Simulation summary

At the HSE06 level, rhombohedral As$_2$S$_2$Te (R3m, rhombohedral) shows a computed direct gap E$_g$,dir of 1.257 eV.
According to HSE06, tetragonal HfPt$_5$Al (P4/mmm, tetragonal) (remark: doubtful: it includes the strain energy of another functional's geometry) has a formation energy of -1.1 eV per atom.
According to PET-OMAD-S (machine-learned potential), TaNb5C6 (P-6) has an elastic Debye temperature θ$_D$ of 544.8 K.
At the PET-OMAD-S (machine-learned potential) level, Cs2AgIrCl6 (P-3m1) shows a formation energy of -1.2 eV per atom.
At the LDA level, K2TaRuO6 (Fm-3m) shows an electronic density of states near the Fermi level (within about 0.2 eV) of 0.547 states/eV per atom and a maximum local spin moment of 0.000 Bohr magnetons.
At the PBEsol level, trigonal WMo$_3$N$_4$ (P3m1, trigonal) (remark: without LO-TO splitting) shows a highest phonon wavenumber at q = 0 (without LO–TO splitting) of 735 cm^-1.
At the MACE-MPA-0 (machine-learned potential) level, tetragonal WRuIr$_2$ (I4/mmm, tetragonal) (remark: without LO-TO splitting) shows a highest phonon wavenumber at q = 0 (without LO–TO splitting) of 191 cm^-1.
According to WC+SOC, orthorhombic RbCN (Pmmn, orthorhombic) (fixed KCN cell) has a computed band gap of 4.9 eV.
According to LDA, trigonal BaPbWO$_6$ (P312, trigonal) has an electron effective mass of 0.44 m_e.
At the rev-vdW-DF2 level, Pb2SnSTe2 (Imm2) shows a mean atomic volume of 33 Å^3/atom.
According to HSE06, trigonal BaInSnH (P3m1, trigonal) has a computed direct gap E$_g$,dir of 0.865 eV.
At the PBEsol level, orthorhombic Ca$_2$AuCu (Amm2, orthorhombic) shows a room-temperature resistivity of 12 uOhm cm.
At the LDA level, monoclinic ScAlNb$_2$O$_8$ (P2, monoclinic) shows an electron effective mass of 2.58 m_e.
According to AM05, BaAg2HfS4 (I222) has a formation energy of -1.1 eV per atom.
At the rVV10 level, rhombohedral Mo$_2$SSe$_2$Te (R3m, rhombohedral) (biaxially strained by +2.4% in the (0001) plane, cell otherwise fixed) (remark: doubtful: the gap is so narrow that the bands may be crossed or inverted) shows a computed direct gap E$_g$,dir of 0.396 eV.
At the B3LYP level, rhombohedral Mg$_3$CdSTe$_3$ (R3m, rhombohedral) shows a second-order elastic constant C$_{33}$ of 64.81 GPa, a second-order elastic constant C$_{44}$ of 14.22 GPa, a Poisson's ratio ν$_H$ in the Hill approximation of 0.312, an isotropic aggregate V$_P$ of 3.940 km/s, a shear sound speed (polycrystalline) of 2.060 km/s and an elastic Debye temperature θ$_D$ of 215.8 K.